Calculated properties

According to HSE06 at r2SCAN's lattice, N on O's site next to Sr on Hf's site in monoclinic HfO2 (P21/c) (charge +2, at a 3-fold site of O, C1 symmetry) has a length of the shortest N–O bond at the defect center in a supercell of 96 lattice sites with single-k-point sampling of 1.325 Å.

At the PBEsol at r2SCAN's lattice level, interstitial N in α-Al2O3 (R-3c) (charge 0, C1 symmetry) shows a N-O bond distance at the defect site of 1.334 Å.

At the RPBE at r2SCAN's lattice level, a nitrogen–silicon defect pair (N_O–Si_In) in bixbyite In2O3 (Ia-3) (q = +3, point group C1) shows a N-O bond distance at the defect site of 1.369 Å and a mean separation of the defect's silicon atom from 2 neighbouring oxygen atoms of 1.746 Å.